When K2GeBr4 (space group I4/mmm) is calculated with r2SCAN, the B0 is 19 GPa.
When TiZr3S6Se2 (space group R-3m) is calculated with MACE-MPA-0+D3(BJ) (machine-learned potential), the B0 is 47 GPa.
We ran HSE12s on Ag1 Cu2 Pd1 (space group P4/mmm) and found that its B0 is 118 GPa.
When Cu7 Hg1 (space group Fm-3m) is calculated with PBEsol, the B0 is 152 GPa.